Calculated properties

Q: What does DFT-PBEsol give for interstitial F at the Σ5 (210)[001] symmetric tilt grain boundary in CsCl-type NiAl (1.36 solute atoms per nm²) (remark: not checked against measurements)?
A: The ΔE_seg, most stable site, referenced to the like site in bulk NiAl (negative for binding) is -2.04 eV.